DFT results

r2SCAN predicts that a He interstitial defect (He_i) in ZrNiP2 (P4/nmm, tetragonal) (remark: in a cell of 16 atoms) has a binding energy of one added He atom of -2.57 eV and a volume that one added He atom takes up of 7.5 Å³.

r2SCAN gives a He interstitial defect (He_i) in Zr5Si2P2 (Cmce, orthorhombic) a binding energy of one added He atom of -2.25 eV, a volume that one added He atom takes up of 5.5 Å³ and a change of the cell's net moment with one He atom added of 0.00 μB.

r2SCAN gives a He interstitial defect (He_i) in Si4N5 (C2/m, monoclinic) a binding energy of one added He atom of -0.22 eV, a volume that one added He atom takes up of 1.4 Å³ and a change of the cell's net moment with one He atom added of 0.00 μB.

r2SCAN predicts that a He interstitial defect (He_i) in SrVSi2O6 (C2/c, monoclinic) (remark: in a cell of 20 atoms) has a binding energy of one added He atom of -1.08 eV and a volume that one added He atom takes up of 3.3 Å³.

r2SCAN predicts that a He interstitial defect (He_i) in B1 strontia has a binding energy of one added He atom of -1.19 eV, a volume that one added He atom takes up of 5.1 Å³ and a change of the cell's net moment with one He atom added of 0.00 μB.

r2SCAN gives a He interstitial defect (He_i) in NaTi3Ru3AlBi (I-4m2, tetragonal) a binding energy of one added He atom of -0.17 eV, a volume that one added He atom takes up of 14.7 Å³ and a change of the cell's net moment with one He atom added of 0.00 μB.

r2SCAN gives a He interstitial defect (He_i) in Ca6CrRuN6 (R3, rhombohedral) a binding energy of one added He atom of -0.62 eV and a volume that one added He atom takes up of 2.0 Å³.

r2SCAN predicts that a He interstitial defect (He_i) in Hf5Ti2N8 (Cmcm, orthorhombic) has a binding energy of one added He atom of -2.85 eV, a volume that one added He atom takes up of 4.0 Å³ and a change of the cell's net moment with one He atom added of 0.00 μB.